Computed values

Calculations on Ag2 Ge1 S3 (Cmc2_1, no. 36) with r²SCAN yield an electronic part of the relative permittivity at the r²SCAN level of 7.19. With r²SCAN, we obtain for Lu1 Te2 Tl1 (R-3m, no. 166) an electronic part of the relative permittivity at the r²SCAN level of 9.05.